When the recoil ejection of GeH2 from the surface of dimerized Si$_{0.5}$Ge$_{0.5}$(100) (2×1) precovered with one H per dimer atom and loaded with an additional 1.6 HF per nm² (kick along the outward normal to the group GeH2 as a whole, which has 1 Ge-Ge and 1 Ge-Si bonds to the surface and whose Ge lies 1.34 Å below the highest atom, 1.22 nm² cell at 0 K) is calculated with r²SCAN molecular dynamics (remark: not checked against measurements), the outward kinetic energy left to the GeH2 once it has escaped (estimated after a recoil of 5.498 eV) is 0.13 eV, the outward kinetic energy left to the GeH2 once it has escaped (estimated after a recoil of 5.8 eV) is 0.37 eV and the outward kinetic energy left to the GeH2 once it has escaped (estimated after a recoil of 6.366 eV) is 0.94 eV. When (Ca, Si)-codoped w-GaN with Ca on 16.7% and Si on 16.7% of cation sites ((0001) monodomain film, in-plane biaxial strain +2%, a single quasi-random Ga$_{32}$Ca$_8$Si$_8$N$_{48}$ configuration) is calculated with r2SCAN (remark: not checked against measurements), the elastic constant C11 is 245 GPa, the elastic constant C12 is 95 GPa, the elastic constant C13 is 90 GPa, the elastic constant C33 is 260 GPa and the elastic constant C44 is 82 GPa.